First-principles data

Crystal  Symmetry  Method  Result
C3 V2 Zr2  C2/m  r2SCAN  cell volume per atom 12.4 A^3/atom
Hf1 O3 Zn1  R3c  PBEsol  ΔE_f -2.73 eV/atom